Simulation summary

With RPBE ΔSCF on r2SCAN+rVV10 geometries, we obtain for a surface Ta atom (bonded to 10 Ta, and to Cl of the adsorbate; level with the adsorbate-free surface's top heavy atom; one of 3 alike) beside intact adsorbed SiMe3Cl on bare Ta(110) slab (surface coverage 0.81 nm⁻²) (remark: its lab check passed, but had no case like this; at best metastable, as a reacted form is lower) a BE(Ta 4f7/2) relative to the Fermi edge with single-line experimental calibration of 22.00 eV and a Ta 4f7/2 core-level shift with respect to the substrate line of 0.44 eV.